{"formula": "Sc2Si2O7", "sg": "C2/m", "case": "on the lattice of Lu2Si2O7", "xc": "PBE", "remark": "doubtful", "direction-averaged hole mass m_h (harmonic mean) [m₀]": 2.132}
{"formula": "ordered In0.375Ga0.625Se0.75S0.25", "sg": "P3m1", "xc": "r2SCAN+D3(BJ)", "direction-averaged hole mass m_h (harmonic mean) [m₀]": 0.352}
{"formula": "K4ZnP2", "sg": "C2221", "case": "+1.5% biaxial strain in the (001) plane", "xc": "PBEsol", "remark": "doubtful", "direction-averaged hole mass m_h (harmonic mean) [m₀]": 4.338}
{"formula": "GaS", "sg": "P-6m2", "case": "on the lattice of GaSe", "xc": "PBE+D3(BJ)", "direction-averaged hole mass m_h (harmonic mean) [m₀]": 0.547}
{"formula": "Mg2STe", "sg": "P4/mmm", "case": "at 8 GPa", "xc": "GLLB-SC", "remark": "doubtful", "direction-averaged hole mass m_h (harmonic mean) [m₀]": 0.409}
{"formula": "LiSe2NbO7", "sg": "Cmcm", "xc": "vdW-DF-cx", "direction-averaged hole mass m_h (harmonic mean) [m₀]": 1.080}
{"formula": "β-BiI", "case": "+0.5% uniaxial strain along [100]", "xc": "r2SCAN+D3(BJ)", "direction-averaged hole mass m_h (harmonic mean) [m₀]": 0.684}
{"formula": "InNO3", "sg": "R3m", "xc": "PBE", "direction-averaged hole mass m_h (harmonic mean) [m₀]": 1.697, "Hill-averaged shear modulus G_H [GPa]": 4.18, "Hill Young's modulus E_H [GPa]": 11.52, "maximum zone-centre vibrational frequency of the computational cell [cm-1]": 1284, "Poisson's ratio from the Hill-averaged bulk and shear moduli": 0.378, "polycrystalline longitudinal sound velocity [km s⁻¹]": 2.546}
{"formula": "ordered In0.5Al0.5P0.25Sb0.25As0.5", "sg": "C2", "xc": "PBE", "direction-averaged hole mass m_h (harmonic mean) [m₀]": 0.107}
{"formula": "MgZn5Te6", "sg": "R3", "xc": "PBEsol", "direction-averaged hole mass m_h (harmonic mean) [m₀]": 0.252}
{"formula": "TaVMoO8", "sg": "Cm", "case": "+1% uniaxial strain along [001]", "xc": "r2SCAN+rVV10", "direction-averaged hole mass m_h (harmonic mean) [m₀]": 2.329}
{"formula": "β-TaNO", "sg": "P21/c", "case": "+1.5% uniaxial strain along [100]", "xc": "PBE", "remark": "doubtful", "direction-averaged hole mass m_h (harmonic mean) [m₀]": 1.161}
{"formula": "GaB5N6", "sg": "P-62m", "case": "-0.8% biaxial strain in the (11-20) plane", "xc": "r2SCAN+D3(BJ)", "direction-averaged hole mass m_h (harmonic mean) [m₀]": 0.945, "energy relative to the unstrained structure [meV per atom]": 1.646, "⟨σ_∥⟩ (tension positive) [GPa]": -3.130}
{"formula": "Pb2SnTiO6", "sg": "R3m", "xc": "PBEsol", "direction-averaged hole mass m_h (harmonic mean) [m₀]": 0.739, "energy relative to the Pmm2 phase [meV per atom]": -1.12}
{"formula": "LaLuSi2O7", "sg": "C2", "xc": "revTPSS", "remark": "doubtful", "direction-averaged hole mass m_h (harmonic mean) [m₀]": 1.931}
{"formula": "In2GaAl3N6", "sg": "Cm", "case": "+3% shear strain between [100] and [010]", "xc": "PBEsol", "remark": "doubtful", "direction-averaged hole mass m_h (harmonic mean) [m₀]": 1.138}
{"formula": "ordered Si0.5Ge0.5", "sg": "I-4m2", "case": "-1.6% biaxial strain in the (001) plane", "xc": "GLLB-SC", "direction-averaged hole mass m_h (harmonic mean) [m₀]": 0.164}
{"formula": "ordered In0.5Al0.5N", "sg": "P-6m2", "case": "at 4 GPa", "xc": "r2SCAN", "direction-averaged hole mass m_h (harmonic mean) [m₀]": 0.600}
{"formula": "ZnBi2TiO6", "sg": "R3", "xc": "r2SCAN", "remark": "doubtful", "direction-averaged hole mass m_h (harmonic mean) [m₀]": 1.484}
{"formula": "hexagonal BN", "xc": "LDA", "remark": "doubtful", "direction-averaged hole mass m_h (harmonic mean) [m₀]": 0.910}
{"formula": "HgO", "sg": "P3221", "xc": "PBE+D3(BJ)", "remark": "doubtful", "direction-averaged hole mass m_h (harmonic mean) [m₀]": 1.741}
{"formula": "ordered Si2.5Ge0.5N4", "sg": "Pm", "case": "+1.5% biaxial strain in the (001) plane", "xc": "LDA", "direction-averaged hole mass m_h (harmonic mean) [m₀]": 1.003}
{"formula": "GeSi2O6", "sg": "C2", "case": "+1.6% uniaxial strain along [001], other dimensions held", "xc": "PBEsol", "remark": "doubtful", "direction-averaged hole mass m_h (harmonic mean) [m₀]": 3.584}
{"formula": "GaAlS3", "sg": "R-3", "xc": "LDA", "direction-averaged hole mass m_h (harmonic mean) [m₀]": 0.593, "Hill-averaged shear modulus G_H [GPa]": 41.82, "Hill Young's modulus E_H [GPa]": 110.4, "c11 [GPa]": 176.6, "c12 [GPa]": 79.01}
{"formula": "Mg3AlGaO6", "sg": "R3m", "xc": "mBJ", "direction-averaged hole mass m_h (harmonic mean) [m₀]": 6.475}
{"formula": "WHfSi2O8", "sg": "Imm2", "xc": "TASK", "remark": "doubtful", "direction-averaged hole mass m_h (harmonic mean) [m₀]": 3.716}
{"formula": "ordered GaTe0.5Se0.5", "sg": "Cm", "xc": "LDA", "direction-averaged hole mass m_h (harmonic mean) [m₀]": 0.144}
{"formula": "Pb3ZrTi2O9", "sg": "Pm", "case": "-1.5% uniaxial strain along [010], other dimensions held", "xc": "PBEsol", "remark": "doubtful", "direction-averaged hole mass m_h (harmonic mean) [m₀]": 0.479}
{"formula": "HfSiO4", "sg": "Cmmm", "xc": "WC", "direction-averaged hole mass m_h (harmonic mean) [m₀]": 1.796}
{"formula": "cubic GaAs", "case": "-2.4% biaxial strain in the (001) plane, other dimensions held", "xc": "PBE", "direction-averaged hole mass m_h (harmonic mean) [m₀]": 0.072, "energy relative to the unstrained structure [meV per atom]": 13.43, "⟨σ_∥⟩ (tension positive) [GPa]": -3.819, "experiment": "unstrained GaAs (zinc blende, F-43m): hole mass = 0.5 m_e"}
{"formula": "SnSiO4", "sg": "Cc", "case": "-1% uniaxial strain along [100]", "xc": "r2SCAN", "remark": "doubtful", "direction-averaged hole mass m_h (harmonic mean) [m₀]": 5.234}
{"formula": "ordered In0.2Ga0.6Al0.2As", "sg": "R3m", "xc": "r2SCAN+rVV10", "direction-averaged hole mass m_h (harmonic mean) [m₀]": 0.111}